First-principles data

With r²SCAN, we obtain for CaMg2P2 in P-3m1 a mean energy of the longitudinal polar phonons of 43 meV. Calculations on CsMgI3 in P6_3/mmc with r2SCAN+rVV10 yield a d_NN(Mg–I) of 2.91 Å and a d_NN(Cs–I) of 4.08 Å. With r2SCAN with spin–orbit coupling, we obtain for electron transport in In5S5Br in Pmn2_1 a Seebeck coefficient at 600 K and a carrier concentration of 1e+18 cm⁻³ of -605 μV K⁻¹, a Seebeck coefficient at 600 K and a carrier concentration of 1e+19 cm⁻³ of -407 μV K⁻¹, a Seebeck coefficient at 600 K and a carrier concentration of 1e+20 cm⁻³ of -212 μV K⁻¹ and a Seebeck coefficient at 600 K and a carrier concentration of 1e+21 cm⁻³ of -53 μV K⁻¹. With r2SCAN+rVV10, we obtain for KInTe2 in I4/mcm a K-projected mean phonon frequency of 101 cm⁻¹, an In-projected mean phonon frequency of 115 cm⁻¹ and a Te-projected mean phonon frequency of 93 cm⁻¹.